Simulation summary

| formula | space group | theory | volume [Å³ per atom] |
|---|---|---|---|
| As₃In₁₀N₂PSb₄ | Pm, #6 | DFT (PBEsol) | 27.6 |